Compound & Symmetry & Case & Theory & Remark & Result \\
\hline
freestanding (011)-oriented Hf0.5Zr0.5O2 thin film 8 cation layers thick, cut from the ferroelectric orthorhombic Pca2_1 phase & - & polar axis c, Hf and Zr in alternate planes, at -1.5% biaxial strain, bare & r²SCAN+rVV10 & not checked against measurements & energy of the equally strained parent crystal relative to the unstrained bulk monoclinic (P21/c) phase 57.4 meV per cation \\
α-cristobalite SiO2(101) with 4.9 single silanols per nm² & - & Ru atom (in HORu; bonded to O, and to O of the surface) of the adsorbed product of the step O-Ru(C5H5)* + H2O + H2O → O-Ru(OH)* + CpH + H2O (earlier: RuCp2 binds at O-H and loses Cp as CpH), coverage 0.61 per nm² & PBEsol ΔSCF on r²SCAN+rVV10 geometries & its lab check passed, but had no case like this; its calibration, in a metal, may not carry over; the product may have lower forms; less sure, as electrons probably drifted into a level that the hole pulls down; about the mean of a spin-split line; functionals disagree widely; less sure for a transition metal in a compound & Ru 3d5/2 core-level binding energy (CLBE, from the surface's pre-adsorption vacuum level, aligned to one measured peak) 287.77 eV \\
transition state of the gas-phase protolysis WH2Cp2 + PH3 → WH2(PH2)Cp + CpH & - & singlet path, step 2 of 2 & ωB97X-D3(BJ) & - & H–C distance (bond formed in the reaction) 1.69 Å; Mayer bond order of the H–C bond formed in the reaction 0.26 \\
CF3C(O)CCOH adsorbed on Rh(100) & - & - & rev-vdW-DF2 & - & vibrational zero-point energy change accompanying adsorption 0.01 eV; net Bader charge of the adsorbate -0.79 e; ΔΦ (after minus before adsorption) at one adsorbate per 1.16 nm² 0.23 eV; highest unscaled harmonic adsorbate frequency ω_max 3571 cm-1 \\
diffusion of the interstitial O along the Σ3 (112)[1-10] symmetric tilt grain boundary in CsCl-type IrAl & - & - & RPBE & not checked against measurements & migration barrier in the easiest direction minus the bulk's, plus the segregation energy -0.45 eV \\
As2Se3 & C2/m & Nb on As's site, on the 4i site with 6 Se neighbours at a mean 2.68 Å, with the pure elements as reservoirs & rev-vdW-DF2 with HSE06 band edges & not checked against measurements & formation energy for E_F in the middle of the band gap -1.51 eV; lowest-formation-energy charge state at midgap 2 e \\
the gas-phase dissociation ZrPh(OMe)3⁻ → Zr(OMe)3⁻ + Ph & - & - & ωB97M-V//ωB97X-D3(BJ) & not checked against measurements; the ion is at best metastable & E_diss at 0 K 3.14 eV \\
clean bixbyite In2O3(111) surface & - & surface In atom (bonded to 5 O, and to S of the adsorbate; 1.2 Å below the adsorbate-free surface's top heavy atom) beside intact adsorbed EtSH, coverage 0.56 per nm² & PBEsol ΔSCF on r²SCAN+rVV10 geometries & its lab check passed, but had no case like this; its calibration, in a metal, may not carry over; at best metastable, as a reacted form is lower & In 3d5/2 core-level binding energy (CLBE, from the surface's pre-adsorption vacuum level, aligned to one measured peak) 449.51 eV \\